DFT results

formula; symmetry; case; functional; work function Φ [eV]
cubic MgPd2Sb; Fm-3m, no. 225; (110) face, film 9.1 angstroms in thickness; r2SCAN+SOC; 4.28
orthorhombic GeLa3S2; Immm, no. 71; (001) face, film 18.8 angstroms in thickness; LDA; 2.62